Calculated properties

1. HfIrGa5 in P4/mmm, neutral gallium on the iridium site, 28-atom simulation cell, with respect to the elemental phases: r2SCAN-L (remark: doubtful: it includes the strain energy of another functional's geometry) energy of formation 2.9 eV
2. Sc4C2SbP in P-6m2: DFT (r2SCAN) DOS within ~0.4 eV of E_F 0.217 states/eV per atom
3. Ba4N2FBr in R-3m, S substituting for N, 1 in 8: DFT-LDA (remark: doubtful) total spin moment per cell 0.000 μ_B, highest spin moment of any atom 0.000 μ_B
4. Mg2La3Ga9 in C2/m, neutral vacant lanthanum site (next to 14 Ga and 2 Mg), cell size N_atoms = 28: DFT (PBEsol) DOS within ~0.4 eV of E_F 0.398 states/eV per atom
5. La2Pt3InGa4 in C222, tin at the gallium position (site 1 of 3), substituted fraction x = 1/12: DFT (r2SCAN) substitution energy 0.3 eV
6. Rb2PdSSe(100) surface in Imm2, 3.7 Å thick layer: mBEEF ionization potential 3.8 eV
7. Ag3CuIn3(10-11) surface in P6_3/mmc, 7.6 Å thick layer: r2SCAN+D3(BJ)-ATM surface energy σ 0.9 J/m2
8. MgAu4Zn2Al in R-3m, lead at the aluminum position, substituted fraction x = 1/4: DFT (PBEsol) DOS within ~0.4 eV of E_F 0.263 states/eV per atom